## monoclinic Ga2O3, Fe–H defect pair (Fe_{Ga}–H_{i}), charge 0, spin 2, on the Ga site with 6 O at a mean 2.00 Å, about C1 symmetry
DD-PBE0 on HSE06 geometries results
summed spin population Σρ(Fe): 3.71 electrons
summed spin population Σρ(Ga): 0.02 electrons
summed spin population Σρ(H): 0.00 electrons
summed spin population Σρ(O): 0.27 electrons

## zircon-type HfSiO4, substitutional Fe on the Hf site (Fe_{Hf}), charge -2, spin 2, about D2d symmetry
r2SCAN on HSE06 geometries results
summed spin population Σρ(Fe): 3.73 electrons
summed spin population Σρ(Hf): 0.01 electrons
summed spin population Σρ(O): 0.25 electrons
summed spin population Σρ(Si): 0.01 electrons